DFT results

| Crystal | System | Method | Remark | Molecular adsorption energy (negative if bound) [eV] |
|---|---|---|---|---|
| α-cristobalite SiO₂(101) surface with a single-silanol density of 4.9 nm⁻² | HfCl4 adsorbed on a full inhibitor layer of (dimethylamino)trimethylsilane (bound by SiMe3(NMe2) + H* → SiC3H9* + C2H7N; 2.5 per nm²), less one molecule per cell,, 1.63 nm² cell | optB88-vdW//r2SCAN+rVV10 | not checked against measurements | -1.20 |
| Ru(0001) (clean surface) | tricarbonyl(trimethylenemethane)ruthenium adsorbed on a full inhibitor layer of phenylphosphonic acid (bound by PhPO3H2 → PC6H6O3* + ½ H2; 1.9 per nm²), less one molecule per cell,, 1.57 nm² cell | optB88-vdW//r2SCAN+rVV10 | not checked against measurements | -3.21 |
| Mo(110) (clean surface) | H2 adsorbed on a full inhibitor layer of iodoethane (bound by EtI → C2H5* + I*; 2.6 per nm²), 1.54 nm² cell | optB88-vdW//r2SCAN+rVV10 | r2SCAN+rVV10 missed its lab check on layers' densities and losses | -0.08 |
| Co(0001) (clean surface) | bis(cyclopentadienyl)cobalt adsorbed on a full inhibitor layer of acetic acid (bound by AcOH → C2H3O2* + ½ H2; 6.8 per nm²), less one molecule per cell,, 1.47 nm² cell | r2SCAN+rVV10 | not checked against measurements; its electronic state is in doubt; the inhibitors move aside, over an unknown barrier | -0.52 |
| GaN(0001) with 3/4 ML OH and 1/4 ML H₂O on the top-layer Ga atoms | bis(ethylcyclopentadienyl)ruthenium adsorbed, 1.05 nm² cell | optB88-vdW//r2SCAN+rVV10 | not checked against measurements; the polar slab has an unscreened field; the slab has a lower form | -1.00 |
| Rh(111) (clean surface) | tricarbonyl(trimethylenemethane)ruthenium adsorbed on a full inhibitor layer of (dimethylamino)trimethylsilane (bound by SiMe3(NMe2) → SiC5H14N* + ½ H2; 2.0 per nm²), less one molecule per cell,, 0.99 nm² cell | rev-vdW-DF2//r2SCAN+rVV10 | not checked against measurements; crowded by its periodic images; its electronic state is in doubt; r2SCAN+rVV10's magnetism here may be an artefact; the inhibitors move aside, over an unknown barrier | -2.84 |
| W(110) (clean surface) | H2O adsorbed on a full inhibitor layer of butyltrihydroxysilane (bound by Si(nBu)(OH)3 → SiC4H11O3* + ½ H2; 5.4 per nm²), 1.48 nm² cell | RPBE//r2SCAN+rVV10 | r2SCAN+rVV10 missed its lab check on layers' densities and losses; includes a rearrangement of the surface | -0.97 |
| β-Si3N4(0001) with 6.0 OH and 6.0 NH per nm², carrying the product of O-H* + Mo(MeCp)(CO)2(NO) → O-Mo(CO)2(NO)* + MeCpH | H2 adsorbed, 1.50 nm² cell | HSE06-D3(BJ)//r2SCAN+rVV10 | not checked against measurements; the precursor's own reaction is doubtful; the slab has a lower form | -0.26 |